Within PBEsol ΔSCF on r2SCAN+rVV10 geometries, a surface Ti atom (bonded to 5 O, and to N of the adsorbate; 1.6 Å below the adsorbate-free surface's top heavy atom) beside intact adsorbed BuNH2 on hydroxylated anatase TiO$_{2}$ (001) facet with 4.7 singly coordinated OH groups per nm² (coverage 0.78 × 10¹⁴ cm⁻²) (remark: the real surface's full reconstruction is left out; its calibration, in a metal, may not carry over; at best metastable, as a reacted form is lower; less sure for a transition metal in a compound) is found to have an E$_{B}$(Ti 2p3/2) (adsorbate-free surface E$_{vac}$ = 0, calibrated to one experimental line) of 462.91 eV.